hafnium zirconium oxide (HfZrO4) (space group P21/m), +1% [100] uniaxial strain | PET-OMat-S (machine-learned potential) | energy difference ΔE with respect to the unstrained lattice 0.874 meV per atom | tension-positive uniaxial stress 2.440 GPa
tantalum molybdenum selenide (TaMo3Se8) (space group P-6m2), under biaxial strain of +0.8% in the (0001) plane | PBE+D3(BJ) | energy difference ΔE with respect to the unstrained lattice 1.534 meV per atom | avg. in-plane stress (+ = tension) 1.681 GPa
NaNbCl6, sheet, -3% biaxial strain in its plane | r²SCAN+D3(BJ)-ATM | energy difference ΔE with respect to the unstrained lattice 3.500 meV per atom | avg. in-plane σ2D (tension > 0) -0.747 N/m
Si2C3 (space group I-4m2), -1.2% [001] uniaxial strain | DFT (r2SCAN) | energy difference ΔE with respect to the unstrained lattice 1.919 meV per atom | tension-positive uniaxial stress -5.335 GPa
ZnGaPS (space group R3m), under biaxial strain of -0.5% in the (0001) plane | DFT (r2SCAN) | energy difference ΔE with respect to the unstrained lattice 0.680 meV per atom | avg. in-plane stress (+ = tension) -0.946 GPa
gallium aluminum phosphide (Ga3AlP4) (space group Pmm2), -1% [001] uniaxial strain | GFN1-xTB (tight binding) | energy difference ΔE with respect to the unstrained lattice 0.469 meV per atom | tension-positive uniaxial stress -0.675 GPa
alpha-Mg, biaxially strained by +2% in the (0001) plane, cell otherwise fixed | EAM (force field) | energy difference ΔE with respect to the unstrained lattice 5.614 meV per atom | avg. in-plane stress (+ = tension) 1.946 GPa
scandium indium oxide (ScInO3) (space group R3c), under biaxial strain of -2% in the (0001) plane | PET-OMAD-S (machine-learned potential) | energy difference ΔE with respect to the unstrained lattice 9.341 meV per atom | avg. in-plane stress (+ = tension) -6.240 GPa